Calculated properties

At the HSE06 level, oxygen interstitial defect in a-In-Ga-O, In/Ga = 1/5 (at a site where it relaxes in charge state 0 to a peroxide ion, with O–Ga bonds of 1.91 and 2.07 Å on one O and 1.98 and 2.29 Å on the other) (remark: a learned potential made the glass; not checked against measurements, and a related check on crystals missed; a single hole may be bound too weakly; one site in one model) shows a correlation energy U including structural relaxation of -0.53 eV.

According to DD-PBE0, a single N-for-O substitution in an amorphous oxide with cation composition In:Ga:Zn = 1:1:2 (oxygen site, original nearest neighbors: Zn 1.97 Å, In 2.12 Å, In 2.17 Å, In 2.30 Å) (remark: a learned potential made the glass; not checked against measurements, and a related check on crystals missed; a single hole may be bound too weakly; one site in one model) has a correlation energy U including structural relaxation of -0.29 eV.